Compound  Case  Method  Remark  ⁶⁷Zn C_Q [MHz]
am-InGaZnO4  Zn atom (bonded to 5 O; 3.82 Å from the defect) at an O vacancy (charge +2; the missing O was bonded to 3 In and 1 Ga; nearest metals In at 2.2 Å, Ga at 2.4 Å, In at 2.4 Å, In at 2.6 Å and Ga at 3.4 Å)  HSE06 on r2SCAN geometries  such values missed their lab check; a learned potential made the glass; the sign means little, as η is near 1  -8.7